- thermal ALD of Al$_{3}$Ti on Al-terminated Al$_{3}$Ti(110) using Ti(C$_{6}$H$_{6}$)$_{2}$, Al(CH$_{3}$)$_{2}$Cl and H$_{2}$ in sequence, doses: 10 Pa for 2 s then 100 Pa for 10 s then 100 Pa for 10 s, with 5 s purges: a mean-field microkinetic model on optB88-vdW//rev-vdW-DF2 (worse than guessing on published processes) (remark: this model missed its lab check; the model has no sink for the precursor's carbon, so any that stays limits growth; no growth of Al3Ti, with solid TiC favoured; that may be false, as this functional puts deposition too far uphill; not yet steady) net growth per cycle (GPC) of Al at 200 °C -0.023 atoms/nm², net growth per cycle (GPC) of Ti at 200 °C -0.0082 atoms/nm²
- hexagonal Ga$_{4}$YLi in P$\bar{6}$m2, after r2SCAN structural relaxation: r²SCAN with spin–orbit coupling + Boltzmann transport with a constant mean free path (remark: the same calculation in r2SCAN missed its lab check; the mean Hall coefficient's sign depends on the scattering that is assumed) low-field Hall coefficient R$_{0}$ for H ∥ a at T = 295 K -43.3 ×10⁻¹⁰ m³/C, normal Hall coefficient at 295 K in a weak magnetic field parallel to c (negative for n-type conduction) 8.43 ×10⁻¹⁰ m³/C, ordinary Hall coefficient R$_{0}$ in the weak-field limit at 295 K, averaged over directions (negative for electron-like carriers) -26.1 ×10⁻¹⁰ m³/C
- cubic Ta in Im$\bar{3}$m, ledge along [1$\bar{1}$0] on the (110)-oriented surface, Ta atom coordinated by 9 atoms within 3.41 Å, non-reconstructed (5 5 $\bar{2}$) vicinal with single-height steps separating terraces of width 8.2 Å: PBEsol atomic shift from the bulk-truncated position perpendicular to the vicinal plane (positive toward the vacuum) -0.15 Å, mean bond strain with respect to the bulk crystal -2.1 %, centre of the occupied d band (ε$_{d}$ − E$_{F}$) -1.55 eV
- gaseous MoO(NH2)2, name: diamidooxomolybdenum: ωB97M-V//ωB97X-D3(BJ) (remark: a ground state's spin is unsure) weight of Mo-centered 4d orbitals in the vertical-ionization hole orbital 70 %, weight of Mo-centered 5s orbitals in the vertical-ionization hole orbital 20 %, weight of N-centered 2p orbitals in the vertical-ionization hole orbital 4 %, root-mean-square radius of the orbital emptied on vertical ionisation 1.4 Å
- gas-phase dissociation Te(iPr)F → TeF + iPr: ωB97M-V//ωB97X-D3(BJ) (remark: not checked against measurements) bond dissociation energy at 0 K 2.13 eV
- bond scission of adsorbed SiHI that gives SiH* and I* on copper (111): optB88-vdW//rev-vdW-DF2 (remark: not checked against measurements) ΔE of reaction with adsorbates at infinite separation -0.39 eV
- bare amorphous InGaZnO4, surface Ga atom (bonded to 4 O, and to Cl of the adsorbate; 1.9 Å below the adsorbate-free surface's top heavy atom) beside intact adsorbed BCl3, coverage 0.86 per nm²: r²SCAN+rVV10 (remark: one small patch, and a learned potential made the glass; partly dissociated, with a bond stretched by over 18%; at best metastable, as a reacted form is lower) smallest bonded Ga–O distance 1.82 Å, longest Ga–O bond 2.04 Å, surface–adsorbate Ga–Cl bond length 2.38 Å
- dissociation of an adsorbed C6 chain into CCCCC* and C* on the Al-terminated Al$_{3}$Ta(110) surface, chain-C6: a chain of bare carbon atoms: rev-vdW-DF2 (remark: this method missed its lab check) barrier height from the adsorbed reactant to the transition state 1.31 eV
- α-cristobalite SiO$_{2}$(101) slab with single (Q3) silanols at a coverage of 4.9 nm⁻², C atom (in C16H41N4Nb; bonded to N and 3 C) of reacted Nb(NtBu)(NEt2)3 (turned into C16H41N4Nb (with H2 from the slab, on O)), θ = 0.61 nm⁻²: r²SCAN+rVV10 (remark: other products may be lower) bond length d(C-N) 1.45 Å, bond distance R(C–C) 1.53 Å, z − z(top heavy atom of the adsorbate-free surface) 2.6 Å
- amorphous Si$_{3}$N$_{4}$, surface groups: 4.3 NH$_{2}$/nm² + 4.3 NH/nm², reaction [C2F3O2]* + Hf(NMe2)4 → NMe2* + [C2F3O2]Hf(NMe2)3 (Hf(NMe2)4 = tetrakis(dimethylamido)hafnium) at a full inhibitor layer of CF3COOH (bound by CF3COOH + NH2* → C2O2F3* + NH3; 3.4 per nm²), less one molecule per cell,, at a gas pressure of 10 Pa, in a 1.16 nm² simulation cell: transition-state theory on rev-vdW-DF2//r²SCAN+rVV10 (remark: not checked against measurements; an unconfirmed saddle; its edge-sharing tetrahedra may be unusually reactive; one patch of a glass that a learned potential made; the slab has a lower form; with estimated vibrations) log10 of the site-normalized net reaction rate in s⁻¹ at 150 °C, with competing channels neglected -25.3, log10 of the site-normalized net reaction rate in s⁻¹ at 250 °C, with competing channels neglected -21.6, log10 of the site-normalized net reaction rate in s⁻¹ at 350 °C, with competing channels neglected -19.1
- MoSi$_{2}$(10$\bar{1}$1) surface reaction SiH$_{3}$Cl* → SiH$_{3}$* + Cl* (hexagonal crystal structure, Si-terminated slab): rev-vdW-DF2 (remark: this method missed its lab check; the saddle is mainly another motion than the bond's breaking; further bonds break past the saddle) barrier height from the adsorbed reactant to the transition state 0.22 eV, apparent activation barrier, referenced to the gas-phase reactant -0.13 eV
- F at the Σ7 (321)/[$\bar{1}$11] symmetric tilt GB in bcc Mo, area per solute atom of 0.93 nm²: r²SCAN (remark: only its sign was checked against measurements) solute-induced change in the work of separation per solute atom in the Rice-Wang model, lowest-energy site on either fracture surface (negative = embrittling) -3.27 eV, segregation-induced change in ideal work of fracture per unit area, solute at its most stable site on either fracture surface -0.56 J/m^2
- slab model of the orthorhombic Pca21 Hf$_{0.5}$Zr$_{0.5}$O$_{2}$ (111) surface (free-standing, 5 cation layers), polar axis [001], Hf planes alternating with Zr planes, 1×2 cell, 1 × (O²⁻ adsorbed on the + face, O²⁻ removed from the − face) per 91 Å² cell: r²SCAN+rVV10 (remark: not checked against measurements; the k-mesh can miss a band edge) IE (positive polar face) 7.02 eV, ionisation energy I of the surface with negative bound charge 6.77 eV, P+ surface electron affinity 2.82 eV, E$_{vac}$ − E$_{CBM}$ at the negative polar face 2.56 eV, calculated energy gap (counting any surface states) 4.20 eV
- monolayer α-In$_{2}$Se$_{3}$ (tetrahedral side down) sliding over monolayer α-In$_{2}$Se$_{3}$ (tetrahedral side up) from the AcBbA BcCaB to the AcBbA CaAbC configuration, sites labeled bottom to top, uppercase for anions and lowercase for cations: r²SCAN+rVV10 (remark: this method missed its lab check; a layer's own planes slip at some shifts, so it may keep its form only by symmetry) domain wall width w$_{shear}$ (FK model) 3.68 nm
- monoclinic HfO$_{2}$, Ni interstitial, charge +1, spin 1/2, about Ci symmetry, nucleus: O with 4 Hf at 2.14 to 2.28 Å, 2.68 Å from the atom with the most spin, mean of 2 alike: PBEsol on HSE06 geometries isotropic hyperfine parameter a for ¹⁷O 2.94 MHz, anisotropic part b of the ¹⁷O hyperfine interaction (A∥ = a$_{iso}$ + 2b) -0.26 MHz, quadrupolar coupling constant χ of oxygen-17 -0.88 MHz, spin density integrated over the atom's Voronoi cell -0.004 electrons
- tetragonal Hg$_{2}$Mg in I4/mmm, after r2SCAN structural relaxation: LAK + Boltzmann transport with a constant mean free path (remark: not checked against measurements) transverse orbital magnetoresistance Δρ/ρ at Bλ = 100 T nm (averaged over three axes) 1.9 %, transverse orbital magnetoresistance Δρ/ρ at Bλ = 1000 T nm (averaged over three axes) 45 %, orbital contribution to the longitudinal magnetoresistance at Bλ = 100 T nm, averaged over x, y and z 1.2 %, orbital contribution to the longitudinal magnetoresistance at Bλ = 1000 T nm, averaged over x, y and z 20 %